Computed values

Within WC, a freestanding sheet of ScBiSb2Se2Te4 (remark: doubtful: it includes the strain energy of another functional's geometry) is found to have a mixing enthalpy ΔH_mix with respect to BiSbSeTe2 and ScSbSeTe2 in the same 2D structure of 5.504 meV per atom.